Relaxed structures from a DFT study of these cases:
- an O vacancy with added 2 H near the interface of orthorhombic HfO2(100) on amorphous SiO2
- an O vacancy near the interface of orthorhombic HfO2(100) on amorphous SiO2

They can include metastable forms and reference structures, such as a clean host or a free molecule. Learned potentials proposed many of the starting structures, and made any amorphous part.

A periodic cell (H2Hf50O173Si37, charge +3, net moment 1 μB), relaxed in r2SCAN:
262
Lattice="11.2608 0 0 0.0512 11.2991 0 0 0 25.829" pbc="T T T"
O 11.143 10.228 0.037
O 6.696 1.066 0.14
O 2.843 6.01 0.131
O 4.918 7.653 0.196
O 9.261 1.882 0.299
O 0.321 6.74 0.296
O 7.226 8.833 0.269
O 4.838 4.116 0.435
O 2.437 10.91 0.383
Hf 2.412 1.827 0.922
Hf 9.071 4.085 0.924
Hf 1.073 4.934 0.911
Hf 3.53 9.269 1.03
Hf 11.242 8.556 1.148
Hf 4.601 5.877 1.23
Hf 6.8 10.677 1.237
Hf 5.881 2.766 1.339
Hf 10.425 0.596 1.425
Hf 8.189 7.359 1.372
O 4.223 1.57 1.789
O 10.863 3.669 1.842
O 8.753 10.684 1.756
O 6.537 6.159 1.86
O 1.841 8.403 1.878
O 7.678 3.299 2.412
O 2.026 3.378 2.438
O 5.318 10.047 2.395
O 0.947 1.075 2.467
O 9.89 7.881 2.525
O 8.857 5.565 2.565
O 4.154 7.873 2.62
O 6.477 0.995 2.725
O 3.251 5.554 2.65
O 11.002 10.168 2.674
O 0.731 6.087 2.941
O 7.483 8.597 2.998
O 9.775 1.595 3.132
O 5.306 3.923 3.067
O 3.014 10.656 3.053
Hf 4.591 0.496 3.577
Hf 0.274 2.818 3.587
Hf 7.027 5.07 3.603
Hf 2.415 7.283 3.566
Hf 9.237 9.639 3.673
Hf 5.626 8.55 3.92
Hf 7.928 1.789 3.991
Hf 3.427 4.033 3.98
Hf 10.267 6.26 3.972
Hf 1.255 10.823 3.967
O 3.478 1.931 4.484
O 10.306 4.196 4.521
O 5.803 6.479 4.471
O 1.249 8.723 4.498
O 8.077 11.031 4.535
O 9.542 8.054 5.023
O 5.05 10.304 5.017
O 0.507 1.276 5.063
O 7.288 3.536 5.051
O 2.743 5.789 5.103
O 1.673 3.521 5.218
O 8.429 5.79 5.185
O 3.926 8.043 5.226
O 6.16 1.276 5.312
O 10.671 10.321 5.274
O 4.659 4.229 5.728
O 0.156 6.478 5.732
O 6.919 8.775 5.683
O 9.125 1.989 5.787
O 2.43 11.023 5.754
Hf 9.085 4.05 6.233
Hf 4.575 6.308 6.205
Hf 0.087 8.57 6.221
Hf 6.845 10.827 6.234
Hf 2.3 1.777 6.253
Hf 8.095 7.384 6.525
Hf 10.335 0.606 6.601
Hf 5.855 2.856 6.606
Hf 1.37 5.096 6.609
Hf 3.639 9.624 6.566
O 6.401 6.2 7.106
O 1.926 8.466 7.11
O 4.125 1.723 7.187
O 10.9 3.941 7.186
O 8.649 10.763 7.188
O 9.862 7.919 7.605
O 5.395 10.194 7.637
O 0.839 1.123 7.681
O 7.623 3.418 7.707
O 3.172 5.616 7.675
O 8.754 5.643 7.794
O 4.291 7.933 7.832
O 1.998 3.361 7.909
O 11.019 10.154 7.86
O 6.529 1.13 7.956
O 7.512 8.514 8.332
O 5.279 3.928 8.419
O 0.789 6.225 8.356
O 3.055 10.749 8.392
O 9.745 1.724 8.472
Hf 2.537 7.391 8.798
Hf 9.208 9.657 8.835
Hf 4.738 0.597 8.877
Hf 0.175 2.856 8.909
Hf 6.934 5.208 8.853
Hf 10.167 6.344 9.088
Hf 3.459 4.048 9.233
Hf 5.692 8.668 9.243
Hf 1.214 10.817 9.181
Hf 7.875 1.966 9.289
O 1.297 8.741 9.646
O 5.669 6.564 9.683
O 10.276 4.311 9.815
O 3.555 1.943 9.924
O 8.345 11.249 9.992
O 2.741 5.809 10.226
O 9.611 8.072 10.169
O 5.145 10.42 10.239
O 0.551 1.236 10.31
O 7.28 3.725 10.395
O 8.378 5.972 10.375
O 10.725 10.265 10.457
O 6.184 1.452 10.607
O 1.645 3.519 10.557
O 3.88 8.153 10.556
O 7.008 8.948 10.917
O 4.615 4.279 11.048
O 11.278 6.462 11.021
O 2.339 10.86 11.134
O 9.097 2.248 11.189
Hf 0.184 8.477 11.3
Hf 2.315 1.582 11.412
Hf 4.501 6.372 11.412
Hf 9.745 0.418 11.506
Hf 9.004 4.323 11.47
Hf 1.337 5.178 11.693
Hf 6.643 10.942 11.661
Hf 8.226 7.606 11.794
Hf 5.933 3.076 12.088
O 6.413 6.383 12.142
Hf 3.366 9.456 12.277
O 10.88 3.99 12.447
O 1.779 8.265 12.365
O 8.39 10.99 12.58
O 9.893 8.587 12.745
O 2.925 5.878 12.796
O 3.482 1.155 12.971
O 8.876 5.897 12.996
O 6.085 1.303 13.123
O 5.115 10.414 13.063
O 1.949 3.401 13.228
O 7.523 3.884 13.16
O 4.621 7.709 13.182
Si 0.382 2.855 13.274
O 10.848 10.9 13.337
O 7.303 8.31 13.498
O 4.614 3.544 13.59
Si 6.132 7.245 13.564
Si 4.774 0.577 13.791
O 0.792 5.921 13.823
H 0.28 11.269 13.914
Si 7.878 5.199 14.13
Si 10.227 9.481 14.064
O 2.679 9.961 14.139
H 11.242 6.253 14.224
Si 2.357 6.22 14.317
Si 3.241 3.577 14.388
O 10.997 2.416 14.621
O 6.546 6.046 14.61
O 0.29 8.845 14.724
O 2.922 4.971 15.149
O 2.507 7.537 15.173
Si 1.864 9.034 15.163
O 9.091 9.639 15.171
O 4.737 0.718 15.408
O 2.867 2.414 15.44
O 8.757 4.968 15.456
O 0.333 0.252 15.923
Si 10.995 1.74 16.108
Si 4.079 1.872 16.386
O 9.478 7.349 16.377
O 9.444 1.621 16.479
O 5.024 3.197 16.548
Si 9.383 5.774 16.743
Si 9.132 8.924 16.651
O 1.767 9.557 16.7
O 10.814 5.069 17.026
O 0.563 2.691 17.098
Si 0.516 10.473 17.177
O 7.472 3.092 17.309
O 7.719 9.095 17.434
O 10.391 9.642 17.391
Si 8.68 2.171 17.802
Si 6.017 3.591 17.776
O 3.622 1.422 17.87
Si 11.102 3.811 18.038
O 8.606 5.569 18.111
O 6.078 5.158 18.195
O 0.706 0.109 18.467
O 8.132 0.899 18.601
O 9.764 3.076 18.609
Si 7.021 8.879 18.918
O 5.555 2.705 19.04
Si 7.327 5.797 19.055
O 5.406 8.983 19.151
O 0.761 4.257 19.256
O 7.329 7.366 19.35
Si 4.228 1.835 19.35
O 1.244 6.847 19.614
O 0.621 9.359 19.904
O 7.699 9.958 19.903
Si 8.407 0.075 19.963
Si 0.308 10.925 19.961
O 4.671 0.503 20.118
O 10.014 11.133 20.168
Si 1.178 5.386 20.316
O 3.286 2.658 20.392
O 3.061 8.636 20.415
O 7.497 5.025 20.453
Si 1.514 8.182 20.5
Si 4.66 8.721 20.591
O 2.647 5.108 20.898
O 1.016 0.44 21.104
O 7.936 0.987 21.177
O 5.095 4.355 21.179
O 5.2 7.377 21.317
Si 3.581 3.916 21.413
O 0.174 5.454 21.593
Si 4.679 0.133 21.703
Si 6.583 4.604 21.722
O 5.047 9.861 21.678
O 0.945 7.921 22
O 7.189 3.256 22.34
O 3.265 0.4 22.378
Si 7.216 1.657 22.418
Si 1.698 0.651 22.537
O 5.741 1.018 22.536
Si 0.399 6.579 22.749
O 6.487 5.752 22.862
Si 5.458 7.002 22.871
O 3.392 3.69 23.015
O 1.413 2.131 23.131
O 4.065 6.695 23.623
O 10.309 6.697 23.623
O 1.212 10.878 23.643
O 6.17 8.214 23.71
O 8.091 1.349 23.757
O 1.578 6.219 23.786
Si 2.534 2.844 24.097
Si 2.781 6.945 24.601
O 3.336 1.738 24.948
O 2.609 8.471 25.131
Si 7.901 1.894 25.237
Si 10.123 6.402 25.215
Si 5.864 8.681 25.201
Si 1.132 11.062 25.224
O 1.878 3.562 25.465
O 10.625 4.748 25.485
O 7.408 3.395 25.603
O 5.189 10.101 25.6
O 0.586 1.231 25.765
O 8.585 5.859 25.791
O 9.629 7.956 25.805

A periodic cell (H2Hf50O173Si37, charge +3, net moment 1 μB), relaxed in r2SCAN:
262
Lattice="11.2608 0 0 0.0512 11.2991 0 0 0 25.829" pbc="T T T"
O 11.144 10.243 0.038
O 6.699 1.078 0.126
O 2.842 6.025 0.115
O 4.914 7.668 0.201
O 9.262 1.893 0.289
O 0.327 6.763 0.284
O 7.225 8.856 0.279
O 4.844 4.14 0.421
O 2.437 10.932 0.384
Hf 2.403 1.849 0.927
Hf 9.064 4.1 0.926
Hf 1.073 4.96 0.925
Hf 3.528 9.29 1.038
Hf 4.593 5.89 1.237
Hf 11.233 8.573 1.154
Hf 6.793 10.7 1.244
Hf 5.877 2.785 1.329
Hf 10.419 0.615 1.432
Hf 8.182 7.377 1.377
O 4.216 1.597 1.789
O 10.856 3.691 1.846
O 8.746 10.71 1.759
O 6.529 6.184 1.859
O 1.835 8.425 1.873
O 7.665 3.32 2.404
O 2.016 3.396 2.438
O 5.302 10.071 2.393
O 0.937 1.098 2.475
O 9.877 7.905 2.528
O 3.217 5.575 2.636
O 8.845 5.585 2.569
O 4.142 7.893 2.627
O 6.467 1.019 2.722
O 10.992 10.19 2.68
O 0.712 6.118 2.938
O 5.288 3.963 3.049
O 7.471 8.626 2.998
O 9.765 1.62 3.134
O 3 10.684 3.064
Hf 4.58 0.523 3.586
Hf 0.262 2.842 3.596
Hf 7.014 5.096 3.607
Hf 2.402 7.309 3.573
Hf 9.224 9.665 3.683
Hf 5.615 8.577 3.928
Hf 7.918 1.809 3.998
Hf 3.414 4.061 3.983
Hf 10.252 6.286 3.981
Hf 1.242 10.849 3.981
O 3.466 1.96 4.493
O 10.296 4.22 4.528
O 5.791 6.505 4.47
O 1.236 8.752 4.501
O 8.06 11.055 4.538
O 7.276 3.558 5.047
O 9.528 8.081 5.027
O 5.034 10.331 5.02
O 0.492 1.306 5.084
O 2.731 5.815 5.096
O 1.659 3.55 5.219
O 8.416 5.814 5.191
O 3.914 8.07 5.234
O 6.141 1.301 5.311
O 10.659 10.35 5.285
O 4.65 4.257 5.722
O 0.144 6.507 5.733
O 6.905 8.804 5.686
O 9.114 2.011 5.795
O 2.413 11.056 5.769
Hf 9.071 4.074 6.241
Hf 4.56 6.336 6.213
Hf 0.073 8.601 6.235
Hf 6.826 10.856 6.247
Hf 2.283 1.809 6.267
Hf 8.078 7.413 6.534
Hf 10.328 0.632 6.626
Hf 5.838 2.88 6.612
Hf 1.354 5.127 6.616
Hf 3.617 9.651 6.579
O 6.387 6.23 7.107
O 1.909 8.488 7.112
O 4.1 1.761 7.208
O 10.882 3.968 7.203
O 8.639 10.797 7.192
O 9.847 7.949 7.609
O 5.367 10.226 7.638
O 0.833 1.156 7.733
O 7.608 3.442 7.703
O 3.154 5.645 7.668
O 8.737 5.67 7.805
O 4.27 7.959 7.84
O 1.979 3.393 7.907
O 11.017 10.19 7.879
O 6.502 1.155 7.952
O 7.494 8.553 8.331
O 5.265 3.955 8.415
O 0.768 6.259 8.356
O 3.027 10.772 8.417
O 9.735 1.747 8.491
Hf 2.514 7.426 8.811
Hf 9.2 9.69 8.843
Hf 4.708 0.629 8.9
Hf 0.165 2.885 8.93
Hf 6.921 5.235 8.867
Hf 10.148 6.373 9.101
Hf 3.443 4.075 9.233
Hf 5.676 8.694 9.246
Hf 1.201 10.869 9.244
Hf 7.85 1.993 9.288
O 5.663 6.598 9.683
O 1.285 8.79 9.663
O 10.28 4.338 9.84
O 3.508 1.949 9.981
O 8.314 11.271 9.997
O 2.732 5.833 10.205
O 9.58 8.1 10.17
O 5.134 10.442 10.233
O 0.485 1.299 10.441
O 7.259 3.756 10.385
O 8.373 5.986 10.396
O 1.641 3.548 10.537
O 10.689 10.3 10.457
O 6.15 1.474 10.583
O 3.85 8.186 10.563
O 6.981 8.961 10.929
O 4.601 4.306 11.031
O 11.268 6.503 11.011
O 9.022 2.269 11.182
O 2.3 10.922 11.188
Hf 0.15 8.507 11.309
Hf 4.473 6.404 11.406
Hf 9.714 0.461 11.512
Hf 2.269 1.68 11.493
Hf 9.019 4.329 11.499
Hf 1.299 5.18 11.68
Hf 6.626 10.958 11.655
Hf 8.2 7.62 11.802
Hf 5.925 3.09 12.047
O 6.379 6.405 12.153
Hf 3.32 9.479 12.31
O 1.728 8.292 12.389
O 10.85 3.995 12.471
O 8.366 11.009 12.586
O 9.849 8.621 12.737
O 2.907 5.921 12.751
O 3.456 1.173 13.021
O 8.824 5.917 13.017
O 6.076 1.315 13.094
O 5.09 10.433 13.059
O 7.49 3.892 13.167
O 4.584 7.746 13.184
O 1.904 3.393 13.255
O 10.833 10.918 13.305
O 4.618 3.529 13.549
O 7.274 8.327 13.514
Si 6.089 7.278 13.566
Si 4.775 0.597 13.788
O 0.784 5.606 13.841
H 0.192 0.032 13.876
Si 0.319 3.825 13.941
Si 10.19 9.517 14.047
Si 7.801 5.223 14.109
O 2.668 9.919 14.192
Si 3.238 3.546 14.334
Si 2.3 6.139 14.28
O 11.143 2.265 14.381
O 6.487 6.072 14.618
O 0.225 8.882 14.742
O 2.991 4.954 15.117
O 2.356 7.462 15.148
Si 1.8 8.992 15.173
O 9.049 9.679 15.159
O 4.781 0.731 15.41
O 2.907 2.427 15.455
O 8.655 4.982 15.479
O 0.322 0.223 15.9
Si 11.021 1.731 15.912
H 11.158 4.731 15.98
O 9.47 1.685 16.341
Si 4.121 1.886 16.381
O 9.386 7.38 16.42
O 5.083 3.196 16.565
Si 9.077 8.984 16.639
Si 9.262 5.82 16.721
O 1.709 9.515 16.723
O 0.563 2.714 16.95
O 10.785 5.014 16.893
Si 0.48 10.474 17.173
O 7.52 3.036 17.335
O 7.663 9.159 17.416
O 10.339 9.664 17.399
Si 8.731 2.085 17.725
Si 6.074 3.563 17.792
O 3.658 1.438 17.871
Si 11.128 3.689 18.029
O 6.193 5.135 18.189
O 8.744 5.504 18.185
O 0.631 0.15 18.452
O 8.274 0.782 18.524
O 9.809 2.976 18.582
Si 7.02 8.883 18.908
O 5.6 2.698 19.066
Si 7.405 5.784 19.082
O 0.747 4.295 19.18
O 5.412 8.941 19.164
O 7.407 7.366 19.272
Si 4.263 1.83 19.353
O 1.228 6.844 19.584
O 0.71 9.385 19.842
O 7.691 9.95 19.914
Si 8.444 0.043 19.959
Si 0.323 10.932 19.962
O 4.684 0.487 20.113
Si 1.175 5.392 20.296
O 10.029 11.056 20.262
O 3.32 2.658 20.391
O 3.084 8.549 20.444
O 7.533 5.06 20.503
Si 1.519 8.173 20.479
Si 4.678 8.683 20.61
O 2.644 5.089 20.848
O 1.042 0.457 21.09
O 7.938 1.036 21.1
O 5.104 4.392 21.17
O 5.272 7.361 21.329
Si 3.596 3.925 21.406
O 0.178 5.445 21.574
Si 4.687 0.117 21.7
Si 6.586 4.614 21.746
O 5.033 9.842 21.683
O 0.885 7.93 21.954
O 7.175 3.247 22.33
O 3.28 0.413 22.376
Si 7.235 1.649 22.392
Si 1.711 0.668 22.537
O 5.775 0.98 22.519
Si 0.385 6.585 22.733
O 6.492 5.736 22.907
Si 5.48 7.002 22.898
O 3.393 3.715 23.006
O 1.425 2.152 23.117
O 4.067 6.718 23.614
O 10.301 6.689 23.614
O 1.216 10.901 23.642
O 8.108 1.353 23.735
O 6.188 8.218 23.727
O 1.587 6.257 23.751
Si 2.536 2.87 24.099
Si 2.781 6.97 24.596
O 3.336 1.763 24.947
O 2.612 8.494 25.123
Si 7.906 1.903 25.221
Si 10.122 6.415 25.216
Si 5.864 8.696 25.213
Si 1.131 11.079 25.227
O 1.873 3.586 25.462
O 10.625 4.767 25.492
O 7.412 3.405 25.584
O 5.185 10.117 25.6
O 0.584 1.248 25.765
O 8.582 5.875 25.794
O 9.627 7.968 25.801

A periodic cell (H2Hf50O173Si37, charge +4), relaxed in r2SCAN:
262
Lattice="11.2608 0 0 0.0512 11.2991 0 0 0 25.829" pbc="T T T"
O 11.142 10.255 0.025
O 6.697 1.093 0.118
O 2.835 6.039 0.109
O 4.912 7.684 0.19
O 9.262 1.907 0.293
O 0.319 6.766 0.282
O 7.223 8.861 0.274
O 4.837 4.144 0.422
O 2.434 10.942 0.372
Hf 2.411 1.853 0.909
Hf 9.067 4.108 0.916
Hf 1.071 4.962 0.898
Hf 3.528 9.303 1.023
Hf 11.238 8.582 1.136
Hf 4.594 5.906 1.213
Hf 6.797 10.71 1.223
Hf 5.881 2.793 1.32
Hf 10.425 0.62 1.414
Hf 8.185 7.384 1.369
O 8.751 10.711 1.749
O 4.221 1.598 1.778
O 10.859 3.705 1.841
O 6.528 6.187 1.856
O 1.837 8.431 1.869
O 7.673 3.327 2.4
O 2.025 3.404 2.427
O 5.317 10.077 2.384
O 0.943 1.105 2.464
O 9.888 7.909 2.519
O 3.242 5.583 2.633
O 8.849 5.592 2.57
O 4.149 7.901 2.615
O 6.477 1.025 2.708
O 11.001 10.194 2.664
O 0.723 6.119 2.943
O 7.481 8.619 2.997
O 3.01 10.684 3.045
O 9.775 1.624 3.126
O 5.3 3.948 3.058
Hf 4.593 0.525 3.563
Hf 0.272 2.848 3.576
Hf 7.017 5.097 3.593
Hf 2.408 7.31 3.554
Hf 9.23 9.668 3.659
Hf 5.621 8.574 3.907
Hf 7.928 1.813 3.975
Hf 3.421 4.063 3.964
Hf 10.26 6.29 3.969
Hf 1.253 10.852 3.955
O 3.471 1.958 4.479
O 10.309 4.224 4.53
O 5.8 6.503 4.474
O 1.246 8.753 4.495
O 8.065 11.058 4.519
O 7.29 3.559 5.042
O 9.537 8.084 5.021
O 5.04 10.326 5.002
O 0.505 1.307 5.072
O 2.736 5.815 5.092
O 1.662 3.555 5.205
O 8.421 5.816 5.195
O 3.922 8.065 5.224
O 6.14 1.301 5.287
O 10.662 10.356 5.259
O 4.656 4.254 5.721
O 0.142 6.505 5.748
O 6.914 8.801 5.674
O 9.124 2.013 5.788
O 2.421 11.049 5.753
Hf 2.301 1.808 6.232
Hf 9.088 4.074 6.225
Hf 4.562 6.331 6.197
Hf 0.08 8.607 6.207
Hf 6.832 10.854 6.213
Hf 8.077 7.415 6.515
Hf 10.342 0.628 6.59
Hf 5.86 2.878 6.58
Hf 1.362 5.123 6.603
Hf 3.626 9.642 6.552
O 6.389 6.236 7.12
O 1.913 8.471 7.103
O 4.115 1.768 7.196
O 10.885 3.963 7.225
O 8.643 10.807 7.163
O 9.848 7.961 7.602
O 5.378 10.213 7.61
O 0.848 1.146 7.719
O 7.627 3.444 7.695
O 3.159 5.636 7.66
O 8.752 5.664 7.816
O 4.273 7.954 7.844
O 11.026 10.189 7.844
O 6.523 1.15 7.921
O 2.004 3.374 7.86
O 7.485 8.556 8.328
O 5.306 3.939 8.411
O 0.777 6.235 8.402
O 3.04 10.754 8.39
O 9.75 1.748 8.498
Hf 6.931 5.233 8.849
Hf 2.511 7.435 8.795
Hf 9.197 9.714 8.81
Hf 4.732 0.598 8.85
Hf 0.202 2.847 8.892
Hf 10.128 6.45 9.086
Hf 3.481 4.023 9.181
Hf 5.677 8.677 9.243
Hf 1.215 10.85 9.209
Hf 7.857 1.983 9.254
O 1.258 8.776 9.646
O 5.643 6.573 9.716
O 3.579 1.903 9.964
O 10.507 4.408 9.967
O 8.309 11.27 9.981
O 2.758 5.794 10.169
O 9.503 8.156 10.163
O 5.148 10.433 10.207
O 0.518 1.27 10.448
O 1.708 3.443 10.435
O 7.31 3.752 10.374
O 8.401 5.971 10.383
O 10.683 10.331 10.407
O 6.199 1.466 10.57
O 3.827 8.152 10.6
O 4.595 4.264 11.039
O 11.164 6.618 11.006
O 6.93 8.92 10.958
O 2.328 10.879 11.149
O 9.106 2.305 11.174
Hf 1.133 5.142 11.303
Hf 0.102 8.585 11.306
Hf 4.445 6.337 11.391
Hf 9.713 0.469 11.478
Hf 2.336 1.608 11.459
Hf 9.037 4.347 11.497
Hf 6.621 10.926 11.648
Hf 8.163 7.603 11.821
Hf 5.991 3.043 12.014
O 6.364 6.299 12.143
Hf 3.3 9.449 12.327
O 1.652 8.406 12.398
O 10.955 4.139 12.534
O 8.372 10.996 12.559
O 9.791 8.651 12.736
O 2.255 5.9 12.79
O 3.438 1.042 13.034
O 8.838 5.892 13.009
O 6.067 1.248 13.062
O 5.114 10.348 13.075
O 7.58 3.823 13.161
O 4.493 7.486 13.221
O 1.987 3.276 13.255
O 10.791 10.98 13.313
O 4.689 3.404 13.495
O 7.187 8.222 13.532
Si 6.046 7.117 13.58
Si 4.784 0.522 13.794
H 0.191 0.016 13.887
Si 0.49 3.711 13.86
Si 10.119 9.568 14.037
Si 7.863 5.153 14.124
Si 3.349 3.508 14.315
O 2.726 9.78 14.259
Si 2.146 5.981 14.422
O 11.072 2.443 14.531
O 6.511 5.932 14.624
O 0.167 8.957 14.728
O 0.744 5.057 14.769
O 3.29 4.996 14.958
O 8.972 9.709 15.141
O 2.103 7.344 15.215
Si 1.736 8.936 15.195
O 4.781 0.71 15.409
O 2.935 2.456 15.468
O 8.762 4.973 15.472
O 0.359 0.288 15.899
Si 11.024 1.777 16.022
H 0.13 5.115 16.192
O 9.48 1.677 16.425
Si 4.14 1.867 16.393
O 9.358 7.416 16.407
O 5.107 3.174 16.552
Si 9.027 9.019 16.627
Si 9.269 5.857 16.738
O 1.649 9.496 16.73
O 0.568 2.792 17.008
O 10.808 5.133 17.025
Si 0.452 10.498 17.162
O 7.528 3.083 17.343
O 7.621 9.184 17.412
O 10.288 9.727 17.36
Si 8.72 2.13 17.783
Si 6.067 3.578 17.794
O 3.663 1.432 17.877
Si 11.123 3.757 18.093
O 6.144 5.151 18.192
O 8.684 5.533 18.167
O 0.602 0.175 18.44
O 8.239 0.833 18.569
O 9.797 3.042 18.621
Si 6.985 8.908 18.91
O 5.599 2.703 19.06
Si 7.357 5.808 19.078
O 0.779 4.297 19.243
O 5.38 8.983 19.172
O 7.358 7.388 19.267
Si 4.262 1.84 19.361
O 1.248 6.863 19.598
O 0.689 9.398 19.81
O 7.681 9.96 19.913
Si 8.428 0.054 19.98
Si 0.307 10.945 19.952
O 4.69 0.507 20.13
Si 1.199 5.421 20.331
O 10.017 11.073 20.262
O 3.313 2.681 20.383
O 7.522 5.079 20.492
Si 1.507 8.207 20.481
O 3.065 8.609 20.471
Si 4.662 8.719 20.624
O 2.667 5.125 20.883
O 1.044 0.462 21.074
O 7.926 1.03 21.131
O 5.116 4.383 21.169
O 5.248 7.382 21.325
Si 3.605 3.936 21.408
O 0.181 5.475 21.587
Si 4.689 0.14 21.717
Si 6.593 4.626 21.746
O 5.042 9.866 21.703
O 0.857 7.971 21.952
O 7.196 3.268 22.337
O 3.274 0.43 22.378
Si 7.23 1.669 22.407
Si 1.704 0.679 22.523
O 5.763 1.019 22.542
Si 0.372 6.624 22.734
O 6.487 5.755 22.899
Si 5.473 7.018 22.888
O 3.403 3.718 23.007
O 1.42 2.163 23.106
O 4.065 6.733 23.616
O 10.286 6.712 23.613
O 1.208 10.911 23.627
O 8.114 1.365 23.741
O 1.575 6.294 23.749
O 6.189 8.231 23.716
Si 2.535 2.873 24.084
Si 2.777 6.989 24.589
O 3.334 1.766 24.936
O 2.606 8.511 25.124
Si 7.908 1.917 25.219
Si 10.115 6.424 25.209
Si 5.865 8.709 25.2
Si 1.129 11.089 25.211
O 1.874 3.592 25.448
O 10.621 4.773 25.477
O 7.411 3.419 25.584
O 5.189 10.131 25.59
O 0.583 1.259 25.755
O 8.58 5.882 25.792
O 9.624 7.978 25.798
